DFT results

rock-salt BaO(001) slab in Fm-3m, No. 225, slab thickness = 13.7 Å | DFT (r2SCAN) | ionization energy 3.2 eV [experimental value: BaO (Fm-3m): ionisation energy 5 eV (photoemission threshold)]
tetradymite-type Sb2SeTe2, two-dimensional structure, layer count 1 | DFT-LDA | ionization energy 5.0 eV
Sb2STe2 in R3m, sheet, 3 layers | r²SCAN+rVV10 (remark: doubtful) | ionization energy 3.9 eV
t-HfO2(100) slab, slab thickness = 7.2 Å | PW91 | ionization energy 5.9 eV
Ge2SiSn(010) slab in Fmm2, No. 42, 14.8-Å-thick slab passivated with hydrogen | DFT (PBEsol) | ionization energy 4.3 eV
Hg5STe4(100) slab in Imm2, No. 44, slab thickness = 6.8 Å | DFT (PBEsol) | ionization energy 5.0 eV
A-Gd2O3(0001) slab, slab thickness = 11.7 Å | DFT (PBEsol) | ionization energy 5.9 eV
S2Se4Sn3 in Cm, No. 8, two-dimensional structure, layer count 1 | PBE+D3(BJ) (remark: doubtful) | ionization energy 5.9 eV
BiIn2Sb, thin (11-20)-oriented layer, ~7 Å thick ({110} of the parent cubic lattice), outermost Bi replaced by As | DFT-LDA | ionization energy 5.0 eV
GeSi2(11-20) slab in P3m1, No. 156, 7.8-Å-thick slab passivated with hydrogen | HSE03 | ionization energy 5.0 eV
Pb2SSe(11-20) slab in P3m1, No. 156, slab thickness = 10.4 Å | optB88-vdW | ionization energy 4.6 eV
BInP2(11-20) slab in R3m, No. 160, slab thickness = 7.4 Å | DFT (PBEsol) | ionization energy 5.0 eV